Calculated properties

formula	symmetry	theory	remark	formation energy [eV/atom]
GeSc₂Te₄	Cccm, #66	RPBE	doubtful: it includes the strain energy of another functional's geometry	-0.79
BaInBO₃F₂	P-62c, #190	DFT (PBEsol)	-	-2.71